the gas-phase reaction Pd(hfac)2 + NH3 → Pd(NH2)(hfac) + Hhfac, hfac: hexafluoroacetylacetonato | ωB97M-V//PBE0-D3(BJ) (remark: not checked against measurements) | reaction enthalpy at 298 K 165.0 kJ/mol | Gibbs energy of reaction at 298 K and 1 bar 143 kJ/mol | Gibbs energy of reaction at 500 K and 1 bar 126 kJ/mol | Gibbs energy of reaction at 700 K and 1 bar 108 kJ/mol
AlH(EtCp) adsorbed on Al/Ir-terminated IrAl(110) | rev-vdW-DF2 | shortest bond from adsorbate Al to surface Ir 2.53 Å | shortest bond from adsorbate Al to surface Al 2.57 Å | shortest bond from adsorbate C to surface Ir 2.21 Å | shortest bond from adsorbate C to surface Al 2.25 Å | longest C-C bond length within the adsorbate 1.53 Å | Al-C bond length within the adsorbate 2.21 Å
α-quartz silicon(IV) oxide (P3221), nitrogen at the oxygen position next to a fluorine interstitial, charge -1, spin 1/2, about C1 symmetry, nucleus: O with 2 Si at 1.61 to 1.62 Å, 2.8 Å from the atom with the most spin | r²SCAN on HSE06 geometries | quadrupole coupling eQVzz/h of ¹⁷O -5.38 MHz | net spin on the atom (in its Voronoi cell) 0.017 electrons
Cl on O's site in amorphous In-Ga-Zn oxide (In:Ga:Zn = 2:3:1), at an O site originally bonded to Ga at 1.86 Å, Zn at 2.05 Å, In at 2.10 Å, In at 2.30 Å, Fermi level at the conduction band minimum, against ½Cl2 and ½O2 | HISS (remark: a learned potential made the glass; not checked against measurements; one site in one model) | formation energy (charge +1) 2.91 eV
hydroxylated anatase TiO2(001), with 4.7 terminal OH per nm², C atom (in C6H6N; bonded to H and 2 C; one of 5 alike) of the adsorbed product of the step OH* + aniline → NHPh* + H2O, coverage 0.78 per nm² | HSE06 ΔSCF on r²SCAN+rVV10 geometries (remark: the real surface's full reconstruction is left out; the product may have lower forms) | core-level C 1s binding energy (from the vacuum level of the adsorbate-free surface, calibrated to one measured line) 289.32 eV
gas-phase dissociative ionization e⁻ + WO2(OMe) → WO2⁺ + OCH3 + 2 e⁻ | ωB97M-V//ωB97X-D3(BJ) (remark: not checked against measurements) | thermochemical threshold energy at 0 K 13.68 eV
indium gallium zinc oxide (P2/m), silicon at the gallium position next to a zinc-on-gallium antisite defect, Ga and Zn ordered in rows, charge +1, spin 1/2, about C1 symmetry, nucleus: Ga with 5 O at 1.85 to 2.14 Å, 1.94 Å from the atom with the most spin | PBEsol on HSE06 geometries | quadrupole coupling eQVzz/h of ⁶⁹Ga 11.6 MHz | net spin on the atom (in its Voronoi cell) -0.005 electrons
gas-phase formation of Rh(HCOO)(CO)2 and HCl from RhCl(CO)2 and HCOOH by protonolysis | transition-state theory with Eckart tunneling on ωB97M-V//ωB97X-D3(BJ) (remark: this method missed its lab check on rates; overstated, as the saddle lies below the reactants) | log10 of the reaction probability per collision (100 °C, high-pressure limit) -1.6 | log10 of the reaction probability per collision (200 °C, high-pressure limit) -2.5 | log10 of the reaction probability per collision (300 °C, high-pressure limit) -3.1 | log10 of the reaction probability per collision (400 °C, high-pressure limit) -3.5
Ru(0001), with a quarter layer of O in hcp hollows (2×2), surface Ru atom (bonded to H, O and 9 Ru; 1.1 Å below the adsorbate-free surface's top heavy atom) beside reacted GeH4 (split into GeH3 (on Ru) and H (on Ru)), coverage 0.99 per nm² | RPBE ΔSCF on r²SCAN+rVV10 geometries (remark: its lab check passed, but had no case like this; other products may be lower) | core-level Ru 3d5/2 binding energy (from the Fermi level, calibrated to one measured line) 280.04 eV | core-level Ru 3d5/2 binding-energy shift (relative to the substrate's own line) 0.04 eV
β-Si3N4(0001) with 6.0 NH2 and 6.0 NH per nm², band of the bend of NH bonded to two Si (the lower in wavenumber of 2 such; 2 modes per cell) at the reacting site before the step N-H* + MoCl5 → N-MoCl4* + HCl, 1.5 nm² cell | PBEsol (remark: such values missed their lab check in r2SCAN+rVV10) | harmonic wavenumber (intensity-weighted mean) 830 cm-1
isolated Cl⁰–Tl⁰ atom pair, lowest-energy electronic solution found, vs. two non-interacting atoms | scalar-relativistic MP2 (remark: not checked against measurements; lacks spin-orbit coupling, which matters here) | interaction energy (1 Å apart) 156.7 eV | interaction energy (1.1 Å apart) 102.0 eV | interaction energy (1.2 Å apart) 67.17 eV | interaction energy (1.3 Å apart) 44.05 eV | interaction energy (1.4 Å apart) 28.36 eV | interaction energy (1.5 Å apart) 17.59 eV
reaction N2* → 2 N* on Ru/Si-terminated CsCl-type RuSi(110) | harmonic transition-state theory on r²SCAN+rVV10//rev-vdW-DF2 (remark: the same calculation in rev-vdW-DF2 missed its lab check on barriers; a much lower path may exist) | log10 of the forward rate constant in s⁻¹ (200 °C) -16.3 | log10 of the forward rate constant in s⁻¹ (300 °C) -11.4 | log10 of the forward rate constant in s⁻¹ (400 °C) -8.0 | log10 of the backward rate constant in s⁻¹ (300 °C, per site at unit coverages) -7.7 | log10 of the reaction probability per collision from the gas (300 °C) -22.0
loss of one O atom from adsorbed WOCl3 to the W(110) surface, leaving WCl3* and O* | optB88-vdW//rev-vdW-DF2 (remark: this method puts whole depositions too far uphill) | reaction energy (each species adsorbed separately) -0.35 eV
wurtzite AlN with Gd on 33.3% of the cation sites, (0001) film at +1% biaxial strain, one quasi-random Al32Gd16N48 cell, uniform polarization reversal through the layered hexagonal structure | r2SCAN (remark: the same calculation in r2SCAN+rVV10 missed its lab check; real films switch at far lower fields) | intrinsic coercive field from the path's steepest slope (forward) 30.3 MV/cm | intrinsic coercive field from the path's steepest slope (backward) 30.9 MV/cm
Re(0001) + 1.0 F nm⁻² (terrace), etch step *Re + *F → ReF(g) (the Re is an adatom, and takes F from the terrace), 1.05 nm^2 surface supercell | rev-vdW-DF2//r²SCAN+rVV10 (remark: not checked against measurements; a higher saddle may lie on the way) | activation barrier 0.30 eV | reverse barrier (from the adsorbed products) 1.35 eV
Zr-doped wurtzite Al0.75Sc0.25N with Zr on 6.25% of cation sites and charge-compensating vacancies on 2.08% of cation sites, (0001) film, 0% biaxial strain, one Al32Sc12Zr3N48 SQS | r²SCAN+rVV10 | density 3.545 g/cm³ | effective polar phonon frequency (perpendicular to c) 607 cm-1 | effective polar phonon frequency (along c) 447 cm-1
amorphous mixed oxide of indium, gallium and zinc in the atomic proportions 2:1:1, In atom (bonded to 5 O; to 6 O without the defect; 2.59 Å from the defect) at interstitial H (charge -1; as a hydroxyl; nearest metals In at 2.5 Å, Zn at 2.6 Å, Ga at 2.6 Å, In at 2.6 Å and In at 3.0 Å) | LAK on r²SCAN geometries (remark: such values missed their lab check, which had only other elements; a learned potential made the glass; it may ionize in a larger cell; metals trap two of the electrons, and in HSE06 such forms are almost never as stable as charge +1; includes a lasting rearrangement of the glass) | quadrupole coupling C_Q of ¹¹⁵In -160 MHz
formation of cyclo[C(CH)CHCHCHCH]* and H* from cyclo[C(CH2)CHCHCHCH]* on the Ir(111) facet | RPBE//rev-vdW-DF2 | activation barrier from the adsorbed reactant 1.19 eV | energy of the transition state relative to the gas-phase reactant -0.76 eV
α-aluminum(III) oxide, nitrogen interstitial, charge 0, spin 1/2, about C1 symmetry, nucleus: O with 1 N at 1.31 Å and 1 Al at 1.72 Å, 1.31 Å from the atom with the most spin | r²SCAN on HSE06 geometries (remark: in a test radical the isotropic part was over 25% off the all-electron value) | isotropic ¹⁷O hyperfine coupling a -56.2 MHz | axial ¹⁷O hyperfine coupling b (A∥ = a + 2b) -67.0 MHz
cobalt metal (P63/mmc), cleavage along a (0001) plane decorated with H interstitials, 4.78 H atoms/nm² (1 per 4 primitive surface cells), charge-neutral supercell, cleaved between atomic layers 1.98 Å apart | RPBE on rescaled PBEsol geometries | change in the relaxed work of separation per H atom (its segregation energy from the crystal to the new surface, negative if it embrittles) -0.64 eV | relative change in the relaxed work of separation (from the pure crystal's) -12.3 %
Si0.5Ge0.5(100)-(2×1) with one H per dimer atom, etch step (*Ge)2(*SiH)GeF + HF(g) → (*Ge)2GeF2 + *SiH2 (HF breaking the Ge-Si dimer bond), 1.22 nm^2 surface supercell | r²SCAN+rVV10 (remark: one random arrangement of the alloy) | length of the new Ge-F bond in the product 1.74 Å | length of the new Si-H bond in the product 1.48 Å
reaction SiCl2(NH3)(g) + e⁻ → SiCl2⁺(g) + NH3(g) + 2e⁻ | ωB97M-V//ωB97X-D3(BJ) (remark: not checked against measurements) | thermochemical threshold energy at 0 K 10.47 eV
AlN(0001) with 3 OH + 1 H2O per four top-layer Al atoms, one on each, etch step *Al + *OH + HF(g) + H2O(g) → *Al-F + H2O(g) + H2O(g) (HF turning OH into H2O, with H2O as the proton's relay), supercell cross-section 1.00 nm² | r²SCAN+rVV10 (remark: not checked against measurements; the polar slab has an unscreened field; the surface is metastable, as it has a lower form) | co-adsorption energy of both molecules before reaction (negative if bound) -1.15 eV | reaction energy (from the separated reactants to the separated products, at the best site found) -0.52 eV
dissociative electron attachment to gas-phase CFClI2 yielding I⁻ and CFClI | B2GP-PLYP-D3(BJ)//ωB97X-D3(BJ) (remark: not checked against measurements) | thermochemical threshold energy at 0 K -1.10 eV